First-principles data

RbNaH2O2 (Pm), +3% biaxial strain in (001), no Poisson relaxation by LDA => calculated bandgap 2.29 eV